- unpassivated Co(0001) surface, reaction Co(C5H5)(CO)* → Co(C5H5)* + CO* (further dissociation; following CoCp(CO)2 → Co(C5H5)(CO)* + CO*; the grafted Co is bonded to four Co of the surface), 0.84 nm² cell: r2SCAN+rVV10 Bader charge of the reacting Co atom at the transition state 0.47 e, Bader charge of the reacting C atom at the transition state 0.73 e